Computed values

Calculations on AlAu3O4 (Cmmm) with derived from AFQMC on cohesion (with the RPA's size correction) yield a correlation contribution to E_coh of 2.28 eV/atom.